crystal  system  theory  remark  result
aqueous Si(OH)3-F + H2O reaction (Si–F cleavage assisted by H3PO4)  extra explicit waters: 3, etchant: 1 M, mechanism: associative  r2SCAN-D4/SMD//B3LYP-D4  this method missed its lab check  ΔG(separated reactants → reactant complex) at 25 °C 3.1 kJ/mol; ΔG‡(TS1) vs. separated reactants (Si–O formation, 25 °C) 43.7 kJ/mol; ΔG for forming the first intermediate, an adduct, from the separate reactants at 25 °C 35.5 kJ/mol; Gibbs energy ΔG of the 2nd intermediate (addition complex) relative to the infinitely separated reactants at 25 °C 46.7 kJ/mol; Gibbs free energy of TS3 (Si-F bond cleavage and H transfer) relative to the separated reactants at 25 °C 65.6 kJ/mol; relative free energy of the product complex (PC) at 25 °C, with the sum of the isolated reactants set to zero 29.7 kJ/mol
Si–Si bond-breaking reaction of NH4⁺/F⁻ with Si(SiH3)(OH)2-SiH3, a cluster model for silicon, in water  3 extra explicit H2O, [preassociated etchant] = 1 M, associative mechanism  ωB97M-V/C-PCM//B3LYP-D4  this method missed its lab check  ΔG(separated reactants → reactant complex) at 25 °C 10.8 kJ/mol; ΔG‡(TS1) vs. separated reactants (Si–F formation, 25 °C) 36.7 kJ/mol; ΔG for forming the first intermediate, an adduct, from the separate reactants at 25 °C 21.8 kJ/mol; free energy of the Si–Si cleavage transition state TS2 at 25 °C relative to the reactants at infinite separation 37.9 kJ/mol; free energy of intermediate 2, with the bond cleaved and a new group on the centre, relative to the isolated reactants at 25 °C 22.8 kJ/mol; ΔG‡ for H transfer via TS3 measured from the separated reactants at 25 °C 27.8 kJ/mol
the aqueous oxidation of the Si-Si bond of Si(OH)3-SiH2OH (a cluster model of silicon) by HO2⁻  3 further explicit waters, etchant at 1 mol/L, multistep oxidation  ωB97M-V/C-PCM//B3LYP-D4  this method missed its lab check  ΔG(separated reactants → reactant complex) at 25 °C -23.2 kJ/mol; relative Gibbs free energy of Int1 (bond unbroken, 25 °C, separated reactants = 0) -19.7 kJ/mol; Gibbs energy of the second transition state relative to the separated reactants (Si-O forms and Si-O breaks, 25 °C) -2.3 kJ/mol; Gibbs energy ΔG of the 2nd intermediate (addition complex) relative to the infinitely separated reactants at 25 °C -15.1 kJ/mol; Gibbs energy of the third transition state relative to the separated reactants (Si-O forms, Si-Si breaks, O-O breaks and H transfer, 25 °C) 3.9 kJ/mol; relative free energy of the product complex (PC) at 25 °C, with the sum of the isolated reactants set to zero -610.6 kJ/mol
the aqueous cleavage of the Si-Ge bond of Si(OH)3-GeH3 (a cluster model of SiGe) by OH⁻  3 further explicit waters, etchant at 1 mol/L, associative path  LC-ωPBE-D3(BJ)/SMD//B3LYP-D4  this method missed its lab check  ΔG(separated reactants → reactant complex) at 25 °C -10.3 kJ/mol; ΔG_TS1 referenced to the separate reactants (Si–O bond making and H transfer, T = 25 °C) 44.7 kJ/mol; ΔG for forming the first intermediate, an adduct, from the separate reactants at 25 °C 15.2 kJ/mol; Gibbs energy at 25 °C of the second transition state, where the silicon–germanium bond breaks, referenced to infinitely separated reactants 25.0 kJ/mol; free energy of intermediate 2, with the bond cleaved and a new group on the centre, relative to the isolated reactants at 25 °C -19.3 kJ/mol; ΔG‡ for H transfer via TS3 measured from the separated reactants at 25 °C -8.1 kJ/mol
hydrolytic Si–N scission by the acid H3O⁺(aq) in a Si(OH)2F-NHSiH3 cluster representing silicon nitride  extra explicit waters: 3, etchant: 1 M, mechanism: associative  ωB97M-V/SMD//B3LYP-D4  this method missed its lab check  ΔG(separated reactants → reactant complex) at 25 °C 37.9 kJ/mol; ΔG‡(TS1) vs. separated reactants (Si–O formation, 25 °C) 46.8 kJ/mol; ΔG for forming the first intermediate, an adduct, from the separate reactants at 25 °C 20.7 kJ/mol; TS2 free energy referenced to the free reactants (H-transfer step, T = 25 °C) 21.6 kJ/mol; Gibbs energy ΔG of the 2nd intermediate (addition complex) relative to the infinitely separated reactants at 25 °C 16.9 kJ/mol; ΔG(separated reactants → Si-N cleavage TS3) at 25 °C 32.1 kJ/mol
neutral aqueous hydrolysis of GaCl2(H2O)–AsH2 (a cluster mimicking GaAs) at the Ga–As bond  neat H₂O, hydrolytic route, 3 added explicit H₂O  ωB97M-V/SMD//B3LYP-D4  this method missed its lab check; includes the metal's uptake of water; the metal may hold too few waters  ΔG(separated reactants → reactant complex) at 25 °C -2.1 kJ/mol; free energy of activation for step 1 (hydrogen transfer) relative to the separate reactants at 25 °C 66.0 kJ/mol; G_rel of the intermediate (bond retained, no new ligand but H₂O on the metal, T = 25 °C, isolated reactants as zero) 35.9 kJ/mol; Gibbs energy at 25 °C of the second transition state, where the gallium–arsenic bond breaks, referenced to infinitely separated reactants 48.8 kJ/mol; relative free energy of the product complex (PC) at 25 °C, with the sum of the isolated reactants set to zero 4.3 kJ/mol
the aqueous cleavage of the Si-O bond of SiF-O at a corner of the cube Si8O12, whose other corners bear H (a cluster model of SiO2) by water  3 further explicit waters, in pure water, associative path  LC-ωPBE-D3(BJ)/SMD//B3LYP-D4  this method missed its lab check  ΔG(separated reactants → reactant complex) at 25 °C 23.8 kJ/mol; ΔG‡(TS1) vs. separated reactants (Si–O formation, 25 °C) 53.1 kJ/mol; ΔG for forming the first intermediate, an adduct, from the separate reactants at 25 °C 15.2 kJ/mol; Gibbs energy ΔG of the 2nd intermediate (addition complex) relative to the infinitely separated reactants at 25 °C 26.3 kJ/mol; Gibbs free energy of TS3 (Si-O bond cleavage and H transfer) relative to the separated reactants at 25 °C 60.3 kJ/mol; relative free energy of the product complex (PC) at 25 °C, with the sum of the isolated reactants set to zero 17.1 kJ/mol
HF attack on Si(OH)F2-OH in water with cleavage of the Si-O bond  extra explicit waters: 3, etchant: 1 M, mechanism: associative  PBE0-D3(BJ)/SMD//B3LYP-D4  this method missed its lab check  ΔG(separated reactants → reactant complex) at 25 °C 10.4 kJ/mol; ΔG_TS1 referenced to the separate reactants (Si–F bond making and H transfer, T = 25 °C) 33.8 kJ/mol; ΔG for forming the first intermediate, an adduct, from the separate reactants at 25 °C 11.5 kJ/mol; TS2 free energy referenced to the free reactants (H-transfer step, T = 25 °C) 11.8 kJ/mol; Gibbs energy ΔG of the 2nd intermediate (addition complex) relative to the infinitely separated reactants at 25 °C 11.3 kJ/mol; relative free energy of the product complex (PC) at 25 °C, with the sum of the isolated reactants set to zero 6.6 kJ/mol
aq. H2O2 oxidation of GeF3-SiH3 (Ge-Si bond, SiGe cluster model)  3 additional explicit water molecules, 1 M etchant, stepwise oxidation  r2SCAN-D4/SMD//B3LYP-D4  this method missed its lab check  ΔG(separated reactants → reactant complex) at 25 °C 17.3 kJ/mol; relative Gibbs free energy of the intermediate at 25 °C (bond broken and not replaced, separated reactants = 0) -51.6 kJ/mol; Gibbs energy of the second transition state relative to the separated reactants (Ge-O forms, O-O breaks and H transfer, 25 °C) -38.7 kJ/mol; relative free energy of the product complex (PC) at 25 °C, with the sum of the isolated reactants set to zero -449.6 kJ/mol
oxidation of the Si–Si bond in the silicon cluster model Si(SiH3)(OH)2–SiH3 by aqueous peracetic acid  3 additional explicit water molecules, 1 M etchant, stepwise oxidation  LC-ωPBE-D3(BJ)/SMD//B3LYP-D4  this method missed its lab check  ΔG(separated reactants → reactant complex) at 25 °C 12.6 kJ/mol; ΔG‡(TS1) relative to separated reactants (Si–O formation + 3 H transfers, 25 °C) 74.8 kJ/mol; ΔG_IM relative to the sum of the isolated reactants (adduct intermediate, T = 25 °C) 51.5 kJ/mol; Gibbs energy of the second transition state relative to the separated reactants (2 Si-O bonds form, Si-Si breaks and O-O breaks, 25 °C) 94.9 kJ/mol; relative free energy of the product complex (PC) at 25 °C, with the sum of the isolated reactants set to zero -528.2 kJ/mol
aqueous cleavage of the Ti-N bond of Ti(OH)3-NHTi(OH)3 (a cluster model of the oxidised surface of a nitride of Ti) by HO2⁻ (keeping its O-O bond)  plus 3 explicit H2O, etchant conc. 1 M, route beginning with attachment of the incoming group to the metal  r2SCAN-D4/SMD//B3LYP-D4  this method missed its lab check; includes the metal's uptake of water; the metal may hold too few waters; forms with a further bridge, which can be much lower, were left out  ΔG(separated reactants → reactant complex) at 25 °C -64.3 kJ/mol; ΔG‡(TS1) vs. separated reactants (Ti–O formation, 25 °C) -33.0 kJ/mol; relative Gibbs energy of intermediate 1 (bond intact, new group other than H2O on the metal center, 25 °C, separated reactants = 0) -56.8 kJ/mol; ΔG(separated reactants → TS2) at 25 °C with 2 H transfers in TS2 -52.0 kJ/mol; ΔG(separated reactants → Int2) at 25 °C, with the bond still intact and a new ligand other than water on the metal -66.7 kJ/mol; ΔG(separated reactants → Ti-N cleavage TS3) at 25 °C -78.9 kJ/mol
HF-facilitated reaction of water with SiH2(SiH3)-SiH3 (a silicon cluster model) that breaks the Si–Si bond in aqueous solution  microsolvated by 3 additional H2O, c(etchant) = 1 mol/L, direct path without an adduct  r2SCAN-D4/SMD//B3LYP-D4  this method missed its lab check  ΔG(separated reactants → reactant complex) at 25 °C 29.5 kJ/mol; ΔG_TS vs. isolated reactants (Si–O formation + Si–Si scission + 4 H transfers, T = 25 °C) 137.7 kJ/mol; relative free energy of the product complex (PC) at 25 °C, with the sum of the isolated reactants set to zero -29.8 kJ/mol
reaction in which aqueous H2O2 oxidizes the germanium–germanium bond of the GeH(SiH3)2-GeH3 cluster model for SiGe  microsolvated by 3 additional waters, 1 mol/L etchant, concerted oxidation  ωB97M-V/C-PCM//B3LYP-D4  this method missed its lab check  ΔG(separated reactants → reactant complex) at 25 °C 42.4 kJ/mol; relative free energy of the product complex (PC) at 25 °C, with the sum of the isolated reactants set to zero -304.6 kJ/mol
aqueous cleavage of the Si-Si bond of SiF-Si across the dimer of a nine-atom cage cut from Si(100) and capped with H (a cluster model of silicon) by HF  extra explicit waters: 3, etchant: 1 M, mechanism: associative  ωB97M-V/SMD//B3LYP-D4  this method missed its lab check  ΔG(separated reactants → reactant complex) at 25 °C 30.2 kJ/mol; ΔG_TS1 referenced to the separate reactants (Si–F bond making and H transfer, T = 25 °C) 51.4 kJ/mol; ΔG for forming the first intermediate, an adduct, from the separate reactants at 25 °C 45.5 kJ/mol; free energy of the Si–Si cleavage transition state TS2 at 25 °C relative to the reactants at infinite separation 66.5 kJ/mol; free energy of intermediate 2, with the bond cleaved and a new group on the centre, relative to the isolated reactants at 25 °C 59.8 kJ/mol; relative free energy of the product complex (PC) at 25 °C, with the sum of the isolated reactants set to zero -81.0 kJ/mol
reaction of HBr with Al(OH)2(H2O)–SbH2 (model compound for AlSb) that cleaves the Al–Sb linkage in aqueous solution  3 extra explicit H2O, [preassociated etchant] = 1 M, via initial coordination of the entering group to the metal  PBE0-D3(BJ)/SMD//B3LYP-D4  this method missed its lab check; includes the metal's uptake of water; the metal may hold too few waters  ΔG(separated reactants → reactant complex) at 25 °C -20.8 kJ/mol; ΔG‡(TS1) vs. separated reactants (Al–Br formation, 25 °C) -7.8 kJ/mol; relative Gibbs energy of intermediate 1 (bond intact, new group other than H2O on the metal center, 25 °C, separated reactants = 0) -18.0 kJ/mol; Gibbs energy at 25 °C of the second transition state, where the aluminum–antimony bond breaks, referenced to infinitely separated reactants 23.2 kJ/mol; Gibbs energy of the second intermediate relative to the separated reactants (with the bond broken and a new group other than water on the metal, 25 °C) -1.9 kJ/mol; ΔG‡ for H transfer via TS3 measured from the separated reactants at 25 °C -3.1 kJ/mol
the aqueous cleavage of the Si-N bond of Si(NHSiH3)3-NH2 (a cluster model of silicon nitride) by OH⁻ with N(CH3)4⁺  3 further explicit waters, etchant at 1 mol/L, its parts already together, associative path  PBE0-D3(BJ)/SMD//B3LYP-D4  this method missed its lab check  ΔG(separated reactants → reactant complex) at 25 °C 17.3 kJ/mol; ΔG‡(TS1) vs. separated reactants (Si–O formation, 25 °C) 50.7 kJ/mol; ΔG for forming the first intermediate, an adduct, from the separate reactants at 25 °C 21.9 kJ/mol; TS2 free energy referenced to the free reactants (H-transfer step, T = 25 °C) 36.0 kJ/mol; Gibbs energy ΔG of the 2nd intermediate (addition complex) relative to the infinitely separated reactants at 25 °C 8.9 kJ/mol; ΔG(separated reactants → Si-N cleavage TS3) at 25 °C 11.4 kJ/mol